DFT results

compound & space group & system & theory & remark & surface energy per unit area [J/m^2] \\
\hline
hexagonal VNiGa(11-20) & P-6m2 & 8.1 Å film & r²SCAN & - & 2.1 \\
hexagonal Zr6SiSb2(10-10) & P-62m & 13.0 Å film & optPBE-vdW & doubtful: it includes the strain energy of another functional's geometry & 1.5 \\
orthorhombic VCr3(001) & Cmcm & 6.0 Å film & r²SCAN & - & 3.5 \\
TiHfCN & P4/mmm & (110) surface, 8.8 Å film & optB88-vdW & doubtful: it includes the strain energy of another functional's geometry & 1.8 \\
rhombohedral CsRbO(11-20) & R3m & 10.3 Å film & PBEsol & - & 0.2 \\
CaCoNi2Ga4 & R-3m & (11-20) surface, 8.0 Å film & PBEsol & - & 1.3 \\
tetragonal TaCu(101) & P4/nmm & 10.4 Å film & PET-MAD-S 1.6 (machine-learned potential) & - & 2.4 \\
monoclinic Sr3In4Ga2(010) & C2/m & 9.7 Å film & PBEsol & - & 0.8 \\